| formula | space group | system | functional | remark | result |
|---|---|---|---|---|---|
| amorphous In2O3 | - | O atom (bonded to 4 In; 3.05 Å from the defect) at interstitial H (charge +1; as a hydroxyl; nearest metals In at 2.4 Å, In at 2.7 Å, In at 2.8 Å, In at 2.9 Å and In at 3.7 Å) | HSE06 on r2SCAN geometries | such values missed their lab check; a learned potential made the glass | C_Q(¹⁷O) -4.31 MHz |
| HfSiO$_4$ | I4$_1$/amd | P–Y complex ($\mathrm{P_{Si}}$–$\mathrm{Y_{Hf}}$), charge -1, spin 1/2, about C1 symmetry, nucleus: O with 1 P at 1.68 Å and 2 Hf at 2.11 to 2.18 Å, 1.68 Å from the atom with the most spin | DD-PBE0 on HSE06 geometries | this charge is never the stable one | isotropic part of the ¹⁷O hyperfine tensor -140 MHz; anisotropic part b of the ¹⁷O hyperfine interaction (A∥ = a$_{iso}$ + 2b) -26.4 MHz; ¹⁷O C$_Q$ -4.23 MHz; atomic spin population (Voronoi partitioning) 0.166 electrons |
| cluster of 2 Bi atoms on the bare InP(110) surface | - | most stable cluster geometry obtained, surface reaction not included | DFT (PBEsol) | the same calculation in r2SCAN+rVV10 missed its lab check | energy per atom to break the cluster up completely into isolated adatoms on the surface 0.34 eV; energy to remove one atom from the cluster as an isolated adatom 0.68 eV; cohesive energy per atom of the adsorbed cluster, including its bonding to the surface, vs. free atoms (positive = bound) 2.48 eV |
| sinoite (Si$_2$N$_2$O) | - | F–F complex ($\mathrm{F_{O}}$–$\mathrm{F_{O}}$), charge -1, spin 1/2, about Cs symmetry, nucleus: F with 2 Si at 1.89 to 1.92 Å, part of the defect, 1.89 Å from the atom with the most spin | r2SCAN on HSE06 geometries | this charge is never the stable one; in a test radical the isotropic part was over 25% off the all-electron value | Fermi contact hyperfine constant for ¹⁹F 467 MHz; axial component b of the fluorine-19 hyperfine interaction (A∥ = a$_{iso}$ + 2b) 154 MHz |
| amorphous oxide of In and Ga in the atomic ratio 1:2 | - | O atom (bonded to 3 Ga; 2.62 Å from the defect) at an O vacancy holding one H (charge -1; as H on metal; the missing O was bonded to 1 In and 2 Ga; nearest metals Ga at 1.6 Å, In at 1.7 Å, Ga at 2.1 Å, Ga at 3.2 Å and Ga at 3.8 Å) | LAK on r2SCAN geometries | such values missed their lab check; a learned potential made the glass; metals trap two of the electrons, and in HSE06 such forms are almost never as stable as charge +1 | C_Q(¹⁷O) 4.21 MHz |
| the reaction Si2H6* → 2 SiH3* on Si-terminated HfSi(210) (axes b < c < a) | - | - | optB88-vdW//rev-vdW-DF2 | the same calculation in rev-vdW-DF2 missed its lab check | apparent activation barrier, referenced to the gas-phase reactant -1.34 eV |
| amorphous indium gallium zinc oxide with an atomic ratio of In:Ga:Zn = 1:1:2 | - | In atom (neighbours O at 2.08, 2.11, 2.17, 2.18, 2.26 and 2.28 Å; nearest metal In at 3.09 Å; 2.71 Å from the defect) at interstitial H (charge +1; as a hydroxyl; nearest metals In at 2.7 Å, In at 2.8 Å, Zn at 2.9 Å, Zn at 2.9 Å and Ga at 3.1 Å) | r2SCAN ΔSCF | not checked against measurements; a learned potential made the glass; without the cell's charged background, about 0.2 eV higher per unit of positive charge | In 3d core-level binding energy shift relative to the In average in the defect-free film -0.29 eV |
| monoclinic HfO$_2$ | P2$_1$/c | Ca–W complex ($\mathrm{Ca_{Hf}}$–$\mathrm{W_{Hf}}$), charge +1, spin 1/2, about C1 symmetry, nucleus: Ca with 7 O at 2.22 to 2.43 Å, part of the defect, 2.27 Å from the atom with the most spin | HSE06 hybrid DFT | this charge is never the stable one | ⁴³Ca quadrupolar coupling constant C$_Q$ -1.73 MHz; EFG asymmetry (V$_{xx}$ − V$_{yy}$)/V$_{zz}$ 0.68; atomic spin population (Voronoi partitioning) 0.000 electrons; atomic d spin population ρ$_d$ (PAW sphere) -0.001 electrons |
| Si(100)-2×1 slab with the dangling bond of every dimer atom saturated by one H | - | reaction Si-H* + GaMe3 → Si-Me* + GaHMe2 (ligand's swap with surface hydrogen), lateral cell size 1.18 nm² | r2SCAN+rVV10 | so low a frequency is only rough | lower limit on ν$_i$ of the TS imaginary mode 187 cm⁻¹ |
| amorphous As$_2$Se$_3$ with one added Ru atom | - | for q = 0, averaged over cells with only the lowest-energy site of each counted | r2SCAN+rVV10 on r2SCAN geometries | not checked against measurements; a learned potential made the glass; the guest binds to a flaw of the glass in some cells | insertion energy relative to bulk Ru -0.37 eV; formation energy with μ_Ru set to the energy of an isolated Ru atom -7.04 eV |
| isolated TiO$_2$(101) slab of 6 cation layers cleaved from bulk anatase (I41/amd) | - | 2×1 cell with bare faces: 1 Al substituted for Ti, 1 H_i, 39 Å² cell, dopant layer = outermost cation layer | r2SCAN+rVV10 | not checked against measurements; the k-mesh can miss a band edge | IP (surface near the dopants) 7.14 eV; far-side ionization potential (IP) 7.70 eV; electron affinity E$_{ea}$ of the film face nearer the dopant atoms 4.52 eV; EA (far face) 5.08 eV; calculated energy gap (counting any surface states) 2.62 eV |
| Si$_3$N$_4$ on the polar planes of GaN | - | N atom (bonded to 1 H at 1.02 Å and 3 Ga at 1.93 to 1.95 Å; bonded to the added H; 0.9 Å into the GaN from the interface at the N face (000-1) of GaN) at interstitial H (charge +1; 0.2 Å into the amorphous Si3N4 from the interface at the N face (000-1) of GaN) in a stack | PBEsol ΔSCF on HSE06 geometries | atoms' shifts narrowly missed their lab check; one small model of the interface | defect-induced shift in the N 1s binding energy of the same atom 2.41 eV; contribution of initial-state effects to the nitrogen 1s XPS shift compared with the same atom without the defect 1.95 eV; N 1s chemical shift due to final-state effects, relative to the same atom in the defect-free system 0.46 eV |
| Si-substituted InSb (F-43m, 6.25% Si occupancy on the Sb site, 9.0×10²⁰ cm⁻³) | - | periodically arranged neutral impurities, cell dimensions from r2SCAN+rVV10 for the undoped crystal, no spin-orbit interaction | TASK on r2SCAN geometries | not checked against measurements | valence band maximum minus Fermi energy for the pristine crystal with an equal number of holes in the rigid-band picture 0.324 eV; rigid-band density of states at the Fermi level of the undoped host at the same hole concentration 4.6e+21 per eV per cm³ |
| amorphous indium gallium zinc oxide with an atomic ratio of In:Ga:Zn = 1:3:2 | - | O atom (bonded to 2 Ga and 2 Zn; to 2 Ga and 1 Zn without the defect; 3.07 Å from the defect) at an O vacancy holding one H (charge +1; as H on metal; the missing O was bonded to 2 Ga and 1 Zn; nearest metals Ga at 1.8 Å, Zn at 2.0 Å, Ga at 2.8 Å, Zn at 3.3 Å and Ga at 3.5 Å) | r2SCAN meta-GGA | such values missed their lab check; a learned potential made the glass; includes a lasting rearrangement of the glass | C_Q(¹⁷O) -3.14 MHz; electric-field-gradient (EFG) asymmetry η 0.48 |
| wet-etch step in which aqueous HF$_2$⁻ breaks the Sc-O bond of the Sc$_2$O$_3$ cluster model ScCl$_2$(H$_2$O)-OSc(OH)$_2$(H$_2$O) | - | with 3 extra explicit water molecules and 1 M etchant, route where the new group first attaches to the metal | B3LYP-D4/C-PCM | this method missed its lab check; the metal has fewer neighbors than in many solids, so may react far more easily than its film; the metal may hold too few waters; ωB97M-V's barriers on metals are below measured ones; forms with a further bridge, which can be much lower, were left out | rise in G at 25 °C evaluated between the same two points as the ωB97M-V barrier 48.1 kJ/mol |
| Cd-doped cubic BN (F-43m) with 6.25% of the B sites substituted (5.3×10²¹ cm⁻³) | - | periodically repeated neutral dopants, lattice constants fixed at the undoped r2SCAN values, no SOC | HSE06 on r2SCAN geometries | not checked against measurements; its carriers are neither clearly free nor bound | mag. moment/dopant 1 Bohr magnetons; local spin moment m_Cd 0.13 Bohr magnetons; contribution of Cd's neighbours to the magnetic moment 0.49 Bohr magnetons |
| Mo(110)(2×1)-O at half-monolayer coverage, threefold-hollow sites | - | one impact of a neutral 25 eV Kr atom, incidence along the normal, impact parameter b = 1.77 Å to O at height 1.1 Å above the top and b = 1.78 Å to O at height 1.1 Å above the top, aimed 0.1 Å from the highest Mo atom, slab at 0 K, at maximum projectile force | r2SCAN meta-GGA | not checked against measurements; one trajectory, not a mean | PE vs. resting slab + distant projectile 14.78 eV |
| reactant complex for gas-phase oxidative addition of HBr to Co(CO)$_2$(NO) to give CoHBr(CO)$_2$(NO) | - | in the singlet electronic state | PW6B95-D3(BJ)//ωB97X-D3(BJ) | not checked against measurements; spin-contaminated | relative enthalpy ΔH at 298 K (isolated reactants taken as zero) -34.3 kJ/mol |
| theta-Al$_2$O$_3$ | C2/m | Hf–H complex ($\mathrm{Hf_{Al}}$–$\mathrm{H_{i}}$), charge +1, spin 1/2, on the Al site with 6 O at a mean 1.93 Å, about Cs symmetry, nucleus: Hf with 6 O at 2.02 to 2.22 Å and 1 H at 2.48 Å, part of the defect, 2.48 Å from the atom with the most spin | HSE06 hybrid DFT | this charge is never the stable one | atomic spin population (Voronoi partitioning) 0.185 electrons; PAW-sphere s spin population of the atom 0.004 electrons; spin-up minus spin-down p occupation in the atom's PAW sphere 0.005 electrons; atomic d spin population ρ$_d$ (PAW sphere) 0.161 electrons |
| SrTiO$_3$–SrZrO$_3$ perovskite superlattice with (110) orientation | - | 2/2 cation-layer sequence, fully relaxed, Pc symmetry, pseudocubic axes ordered a ≤ b, 0 K single domain, strain frozen | DFT (PBEsol) | the same calculation in r2SCAN+rVV10 missed its lab check; the cell is polar, so this may be a frozen ferroelectric's response; omits the quantum motion that keeps real SrTiO3 non-polar | ε$_r$ (E ⊥ layers, between ±1 MV/cm) 80.9; out-of-plane polarisation induced by a field of 1 MV/cm 7.07 μC/cm2; energy storage density (ESD) for a cross-plane field of 1 MV/cm 3.48 J/cm³ |
| amorphous oxide of In and Zn in the atomic ratio 5:1 | - | In atom (bonded to 4 O; to 5 O without the defect; 3.29 Å from the defect) at an O vacancy (charge +2; the missing O was bonded to 2 In and 1 Zn; nearest metals Zn at 2.3 Å, In at 2.5 Å, In at 2.9 Å, Zn at 3.2 Å and In at 3.2 Å) | r2SCAN meta-GGA | such values missed their lab check, which had only other elements; a learned potential made the glass | ¹¹⁵In C_Q -213 MHz; electric-field-gradient (EFG) asymmetry η 0.69 |
| InAl$_3$P$_4$ (indium aluminum phosphide) | P-43m | Cl atom occupying a P lattice site ($\mathrm{Cl_{P}}$), ordered compound, μ$_i$ set to the pure elements | HSE06 hybrid DFT | not checked against measurements | defect formation energy at mid-gap 0.87 eV; thermodynamically stable charge state at E$_F$ = E$_{VBM}$ + E$_g$/2 2 e; E$_f$(q = +2, E$_F$ = E$_{VBM}$) -1.54 eV; E$_f$(q = 0, E$_F$ = E$_{VBM}$) 1.79 eV |
| 3C-SiC | F-43m | N on C's site next to a vacancy of Si, 3C polytype, charge -1, spin 1, about C3v symmetry, nucleus: Si with 4 C at 1.83 to 1.91 Å, 1.83 Å from the atom with the most spin, mean of 6 alike | DD-PBE0 on HSE06 geometries | - | atomic spin population (Voronoi partitioning) 0.011 electrons |
| alpha-TeO2 | P41212 | vanadium (V, which isn't a vacancy) on Te's site | HSE06 hybrid DFT | - | nearest-neighbor V-O distance (charge state +1) 1.62 Å; vanadium displacement from the lattice site in the +1 charge state 0.33 Å; nearest-neighbor V-O distance (charge state 0) 1.72 Å; vanadium displacement from the lattice site in the 0 charge state 0.39 Å; nearest-neighbor V-O distance (charge state -1) 1.79 Å; vanadium displacement from the lattice site in the -1 charge state 0.27 Å |